Hf₅Ga₂C₃ (No. 166), under 8 GPa pressure by r2SCAN meta-GGA → unit cell dimension a 3.241 angstrom, unit-cell edge length c 48.82 angstrom, mass density 11.98 g cm⁻³, average nearest-neighbor distance 2.362 angstrom, distance from carbon to the closest atom in its first coordination shell 2.208 angstrom, largest C–ligand distance in the first coordination shell 2.321 angstrom